Calculations on Li on Nb's site in Li4Ta3NbO12 [R3] with r²SCAN with HSE06 band edges (remark: further charges may be stable) yield a transition level ε(+/0) measured from the VBM of 1.72 eV, a transition level ε(+/0) measured down from the CBM of 3.47 eV, a transition level ε(0/4-) measured from the VBM of 1.92 eV and a transition level ε(0/4-) measured down from the CBM of 3.26 eV.

With HSE06 hybrid DFT, we obtain for O vacancy in Ba7SrTi8O24 [I4mm] (site 8d at 0.25 0 0.87) (remark: further charges may be stable; By its imaginary polar vibration the perfect crystal would distort at 0 K, and these numbers are for the undistorted form) a transition level ε(2+/+) measured from the VBM of 3.28 eV and a transition level ε(2+/+) measured down from the CBM of 0.08 eV.